Computed values

* F2 O3 W1 Zn1 (Cmcm), F-site vacancy: r2SCAN with HSE06 band edges (remark: further charges may be stable) zero-phonon line for hole capture in charge state 0 4.43 eV, lattice relaxation energy for hole capture by the 0 charge state 1.03 eV, average phonon energy for hole capture in charge state 0 88 meV, classical energy barrier for hole capture by multiphonon emission at charge 0 2.80 eV, emission maximum assuming radiative hole capture by a center of charge 0 3.40 eV, PL FWHM (300 K, hole capture, initial charge 0) 0.73 eV
* LaTi0.375Y0.625O3 (Pnma), random alloy: r2SCAN+U alloy mixing energy E_mix 25.9 meV atom⁻¹, symmetric Margules parameter W 0.553 eV per shared site, D_calc 6.05 g/cm^3, excess volume relative to Vegard's law 0.4 %